Nb4W2RhCu (R-3m) by SevenNet-0 (machine-learned potential) => lowest zone-center optical phonon frequency (negative if imaginary) 49.63 1/cm
LaCu5 (F-43m, No. 216) by r2SCAN => lowest zone-center optical phonon frequency (negative if imaginary) 84.36 1/cm
CaHfN2 (I4_1/amd, No. 141) by PET-OMAD-S (machine-learned potential) => lowest zone-center optical phonon frequency (negative if imaginary) -169.5 1/cm
Au2CdSnS4 (Pmn2_1, No. 31) by PET-OMat-S (machine-learned potential) => lowest zone-center optical phonon frequency (negative if imaginary) 18.61 1/cm